Calculated properties

DFT-LDA predicts that a monolayer of TiOBr<sub>2</sub> isostructural with NbOI<sub>2</sub> (relaxed from a polar initial structure) (remark: not checked against measurements) has a M–O chain-axis lattice parameter of 3.693 Å, a lattice parameter along the halide-bridged direction of 7.131 Å, a thickness between the outermost atomic planes of 3.60 Å, a M–M bond alternation across the halogen bridges, long minus short of 0.000 Å, an in-plane polarization P_2D of 162 pC/m and an effective charge per metal atom averaged over the polar displacement of 10.0 e.